[RPBE//r2SCAN+rVV10] α-cristobalite SiO2(101) slab with 4.9 single Si–OH groups per square nanometer of surface, reaction O-H* + InEt3 → O-InEt2* + C2H6 (first ligand exchange), 1.63 nm² supercell (remark: not checked against measurements): adsorption energy before reaction (negative if bound) = 0.35 eV, reaction energy (from the separated reactants to the separated products) = -1.16 eV, reaction energy (from the separated reactants to the adsorbed products, before desorption) = -0.92 eV, desorption energy of the gaseous product = -0.23 eV
[transition-state theory with Eckart tunneling on r2SCAN-D4//ωB97X-D3(BJ)] gas-phase proton-transfer reaction TaBr3Cl2 + HCl → TaBr2Cl3 + HBr (remark: the same calculation in ωB97M-V missed its lab check on rates): log10 of the rate constant in cm³ molecule⁻¹ s⁻¹ (100 °C, high-pressure limit) = -14.0, log10 of the rate constant in cm³ molecule⁻¹ s⁻¹ (200 °C, high-pressure limit) = -13.8, log10 of the rate constant in cm³ molecule⁻¹ s⁻¹ (300 °C, high-pressure limit) = -13.6, log10 of the rate constant in cm³ molecule⁻¹ s⁻¹ (400 °C, high-pressure limit) = -13.5
[harmonic transition-state theory on RPBE//rev-vdW-DF2] reaction AlH2(MeCp)* → AlH(MeCp)* + H* on Al-terminated D023-ZrAl3(110): log10 of the forward rate constant in s⁻¹ (200 °C) = 10.1, log10 of the forward rate constant in s⁻¹ (300 °C) = 10.8, log10 of the forward rate constant in s⁻¹ (400 °C) = 11.2, log10 of the backward rate constant in s⁻¹ (300 °C, per site at unit coverages) = 11.6, log10 of the reaction probability per collision from the gas (300 °C) = 0.0
[HSE06 on r2SCAN+rVV10 geometries] gadolinium-doped HfO2 in the polar Pca2_1 phase, Gd on 12.5% of cation sites with compensating V_O on 3.12% of O sites, (001) film under 0% biaxial strain, one quasirandom Hf28Gd4O62 supercell, lowest of the unconstrained polarization-reversal paths found, 32 f.u. reversed (remark: the saddle is unconfirmed; 4f levels left out): theoretical band gap (at the transition state) = 5.6 eV
[rev-vdW-DF2] adlayer of tmeda on Al-terminated Ni2Al3(10-11), 1.93 nm² cell, tmeda: tetramethylethylenediamine: work function (0.5 per nm²) = 2.91 eV, mean Bader charge per adsorbate (0.5 per nm²) = -0.30 e, work function (1.0 per nm²) = 2.27 eV, mean Bader charge per adsorbate (1.0 per nm²) = -0.35 e, work function (1.6 per nm²) = 1.84 eV, mean Bader charge per adsorbate (1.6 per nm²) = -0.38 e
[DFT (r2SCAN)] amorphous In-Ga-Zn oxide (In:Ga:Zn = 1:3:6), O atom (bonded to 4 Zn; 3.11 Å from the defect) at an O vacancy holding one H (charge -1; as H on metal; the missing O was bonded to 1 Ga and 2 Zn; nearest metals Ga at 1.8 Å, Zn at 1.9 Å, Zn at 2.5 Å, Ga at 2.9 Å and Zn at 3.4 Å) (remark: not checked against measurements; a learned potential made the glass; it may ionize in a larger cell; metals trap two of the electrons, and in HSE06 such forms are almost never as stable as charge +1; without the cell's charged background, about 0.2 eV higher per unit of positive charge; with the core hole its sign may differ): initial-state O 1s binding-energy shift (relative to its element's mean in the defect-free film) = 0.09 eV, initial-state O 1s binding-energy shift (relative to the same atom without the defect) = 0.17 eV
[hybrid DFT (HSE06)] diamond cubic Si (space group Fd-3m, No. 227), In_{Si}-Cr_{i} pair, charge 0, spin 5/2, about C3v symmetry, nucleus: Si with 4 Si at 2.35 to 2.36 Å, 4.5 Å from the atom with the most spin, mean of 3 alike: net spin on the atom (in its Voronoi cell) = 0.007 electrons, net s spin on the atom (in its PAW sphere) = 0.001 electrons, net d spin on the atom (in its PAW sphere) = 0.001 electrons
[harmonic transition-state theory on rev-vdW-DF2] reaction Rh(EtCp)(cod)* + O* → Rh(EtCp)* + cyclo[CH(O)CH2CH2CHCHCH2CH2CH]* on Rh(111) precovered with 7.6 O per nm², 1.57 nm² cell, cod: 1,5-cyclooctadiene (remark: this method missed its lab check on clean surfaces' barriers; includes a transfer of charge that depends on the cell, and is probably overstated; the layer has a lower arrangement that the search missed; the barrier may be too high, as the path starts above the reactants' lowest state; the layer rearranges into a higher form than its reference, and a lower one may exist; the search may have missed a lower arrangement of the layer; only an estimate, as no saddle converged; may be too fast, as any rise to the separated fragments isn't counted): log10 of the forward rate constant in s⁻¹ (200 °C, per site at unit coverages) = -12.8, log10 of the forward rate constant in s⁻¹ (300 °C, per site at unit coverages) = -8.3, log10 of the forward rate constant in s⁻¹ (400 °C, per site at unit coverages) = -5.2